First-principles data

| Formula | System | Functional | Remark | Result |
|---|---|---|---|---|
| perfect crystal of fluorite NiSi2 | tensile strain along the normal of (111), 0 K, laterally clamped with no shear, minimum cell that admits no slip | r²SCAN | - | mean lateral stress (at the highest normal stress, tension positive) 11.6 GPa |
| interstitial N at the Σ5 (310)[001] symmetric tilt grain boundary in bcc Mo | 1 N per 0.31 nm² of GB, tension ⊥ GB, 0 K, fixed lateral cell, 52-site bicrystal, min. lateral size 5.2 Å, GB–GB distance 13 Å | r²SCAN | - | mean lateral stress (at the highest normal stress, tension positive) 13.3 GPa; shear stress on the boundary plane (at the highest normal stress) 0.0 GPa |
| Σ = 5 (210) symmetric tilt boundary about [001] in fcc copper decorated with substitutional gold | 1 Au per 0.14 nm² of GB, tension ⊥ GB, 0 K, fixed lateral cell, 30-site bicrystal, min. lateral size 3.6 Å, GB–GB distance 12 Å | r²SCAN | - | mean lateral stress (at the highest normal stress, tension positive) 12.8 GPa; shear stress on the boundary plane (at the highest normal stress) 0.0 GPa |
| Bi substituting for Al at the Σ9 (221)[1-10] symmetric tilt grain boundary in fcc Al | 1 Bi per 0.48 nm² of GB, tension ⊥ GB, 0 K, fixed lateral cell, 80-site bicrystal, min. lateral size 5.6 Å, GB–GB distance 14 Å | r²SCAN | a rearranged structure's, as it gave way in part first, so it may depend much on the loading steps | mean lateral stress (at the highest normal stress, tension positive) 4.6 GPa; shear stress on the boundary plane (at the highest normal stress) 0.5 GPa |